Computed values

Q: What does r2SCAN molecular dynamics give for the recoil ejection of GaCl from the surface of initially bare GaAs(110), then modified (added Cl: 3.0 per nm²) (kick along the outward normal to the group GaCl as a whole with ligands that it shared with its neighbours, which has 3 Ga-As and 1 Cl-Ga bonds to the surface and whose Ga lies 1.91 Å below the highest atom, 1.35 nm² cell at 0 K, one trajectory after a recoil of 5.882 eV)?
A: The m(GaCl) within the atomic spheres at t = 16.54 fs is 0.00 μ_B, the m(GaCl) within the atomic spheres at t = 35.43 fs is 0.00 μ_B, the m(GaCl) within the atomic spheres at t = 59.98 fs is 0.00 μ_B, the m(GaCl) within the atomic spheres at t = 88.41 fs is 0.00 μ_B, the m(GaCl) within the atomic spheres at t = 125.55 fs is 0.03 μ_B and the m(GaCl) within the atomic spheres at t = 172.67 fs is 0.04 μ_B.